First-principles data

DFT (r2SCAN) predicts that a (110) film of EuIn4 (about 9 Å thick, with Sn for the outermost In) has an electron work function of 3.80 eV.

hybrid DFT (HSE06) predicts that the (100) surface of SrAuP in I-4m2 (8.6 Å film) has an electron work function of 3.25 eV.

DFT-PBEsol gives a substitutional Mg impurity at the Cu site in stannite Cu2CdSnTe4 (1 in 8) a substitution energy of -0.94 eV.

DFT (r2SCAN) gives the (100) surface of SrAl2Te4 in I422 (4.1 Å film) a specific surface energy of 0.21 J m⁻².

hybrid DFT (HSE06) predicts that RhCu2Al3(101) in P4/mmm, tetragonal (11.4 Å film) has a near-Fermi-level density of states (DOS, window half-width ≈ 0.2 eV) of 0.239 states/eV per atom.

DFT-PBEsol gives Zn substituting for Si in B20 NiSi in P213 (1 in 16) (remark: doubtful: the average over energy may be far from the value at the Fermi level itself, and can even change the other way) a near-Fermi-level density of states (DOS, window half-width ≈ 0.4 eV) of 0.327 states/eV per atom.

DFT (r2SCAN) predicts that TiNbCN(110) in I41md, tetragonal (6.1 Å film) has a near-Fermi-level density of states (DOS, window half-width ≈ 0.2 eV) of 0.428 states/eV per atom.

DFT-PBEsol predicts that CaTiF6(001) in Fm-3m, cubic (4.1 Å film) has a calculated electronic band gap of 4.61 eV.

DFT (r2SCAN) gives Ca2Zr3O8 in C2/m, monoclinic a minimum interatomic distance of 2.046 Å.

MS0 gives Ta4Rh5In(101) in P4/mmm, tetragonal (8.5 Å film) (remark: doubtful: it includes the strain energy of another functional's geometry) a specific surface energy of 2.63 J m⁻².

r²SCAN+D3(BJ)-ATM predicts that a neutral Ba vacancy (site 3 of 3) in Ba4SeTe3 in Pmmm, orthorhombic (32-atom cell) (remark: doubtful: the moment doesn't fit the electron count, so bands are partly filled on this k-mesh) has a net magnetic moment of the simulation cell (spin only) of 1.531 μB and a largest single-site spin moment (m_max) of 0.336 μB.

DFT (r2SCAN) predicts that Ti4CoBi2(101) in I4/mcm, tetragonal (6.5 Å film) (remark: doubtful: it includes the strain energy of another functional's geometry) has a specific surface energy of 1.58 J m⁻².

DFT (r2SCAN) predicts that TaCu in P4/nmm, tetragonal has an a-axis length of 2.797 Å, a length of lattice vector c of 7.589 Å, a theoretical density of 13.68 g cm⁻³, an average nearest-neighbor distance of 2.613 Å and a minimum interatomic distance of 2.484 Å.

rev-vdW-DF2 gives TaTiVSnS8 in P2/m, monoclinic a cell volume per atom of 19.9 A^3/atom.

r²SCAN+rVV10 predicts that a substitutional Co impurity at the Cu site (site 1 of 4) in Mg3ZrCu8 in P3m1, trigonal (1 in 24) (remark: doubtful: it includes the strain energy of another functional's geometry) has a substitution energy of 0.67 eV.

DFT-PBEsol gives YAl(001) in Cmcm, orthorhombic (6.6 Å film) a near-Fermi-level density of states (DOS, window half-width ≈ 0.2 eV) of 0.710 states/eV per atom.

SOGGA gives a substitutional Y impurity at the Ba site (site 2 of 2) in 9R-BaRuO3 in R-3m, rhombohedral (1 in 6) a near-Fermi-level density of states (DOS, window half-width ≈ 0.4 eV) of 0.579 states/eV per atom.

DFT (r2SCAN) predicts that PdTl2Br2Cl4 in I4/mmm, tetragonal has a cell volume per atom of 27.6 A^3/atom.

AM05 predicts that Ga4Si2TeSe in I-4 has a calculated electronic band gap of 0.59 eV.

DFT (r2SCAN) gives a neutral Pt vacancy (site 3 of 3) in La2Pt4AlGe3 in P-4m2 (30-atom cell) a mean outward relaxation of the nearest neighbours around the defect of -0.067 Å and a maximum displacement of a host atom from its unrelaxed position of 0.119 Å.

DFT-PBEsol gives Sc3Pd4Ag in R-3m, rhombohedral a near-Fermi-level density of states (DOS, window half-width ≈ 0.4 eV) of 0.598 states/eV per atom.

r²SCAN+rVV10 predicts that Mg4PdAl in I422, tetragonal has a near-Fermi-level density of states (DOS, window half-width ≈ 0.2 eV) of 0.302 states/eV per atom.

DFT (r2SCAN) predicts that a substitutional Be impurity at the Si site in Hf3Si2 in P4/mbm, tetragonal (1 in 12) has a near-Fermi-level density of states (DOS, window half-width ≈ 0.4 eV) of 0.642 states/eV per atom.

DFT-PBEsol gives CdHgZn3Se5(100) in Imm2, orthorhombic (6.2 Å film) an electron affinity (EA) of 4.13 eV.

DFT (r2SCAN) gives a neutral vanadium vacancy (next to 6 Cr, 2 Ru and 6 V) in V4Cr3Ru in Pmmm, orthorhombic (32-atom cell) a mean outward relaxation of the nearest neighbours around the defect of -0.025 Å and a maximum displacement of a host atom from its unrelaxed position of 0.059 Å.

DFT (LDA) gives La2PbI2 in R-3m, rhombohedral a cell volume per atom of 37.9 A^3/atom.

DFT (r2SCAN) gives a substitutional In impurity at the Al site in CsCl-type CoAl (1 in 16) a substitution energy of 2.27 eV.

DFT (r2SCAN) gives Zn substituting for Mg in MgYRh in Pnma (1 in 8) a substitution energy of -0.23 eV.

hybrid DFT (HSE06) gives La4MnOS6 in P63mc, hexagonal (remark: not the ground state) a calculated largest energy gap near the Fermi level of 3.115 eV, a calculated HOMO-LUMO gap of 3.115 eV and a largest single-site spin moment (m_max) of 4.488 μB.

DFT-PBEsol predicts that Zr2TiSnO8 in C222 has a mixing enthalpy with respect to I-4m2 ZrTiO4 and I-4m2 ZrSnO4 of 1.148 meV per atom and a Γ-point frequency of the computational cell's topmost phonon branch of 797.2 cm-1.

r²SCAN+SOC predicts that a sheet of Nb4GeSe8 in C2/m, monoclinic (2 layers) has a near-Fermi-level density of states (DOS, window half-width ≈ 0.2 eV) of 0.507 states/eV per atom.

HISS gives a neutral Te-on-Cd antisite defect (site 7 of 7) in Cd7ZnSe5Te3 in P3m1, trigonal (48-atom cell) a calculated largest energy gap near the Fermi level of 1.329 eV and a calculated HOMO-LUMO gap of 1.329 eV.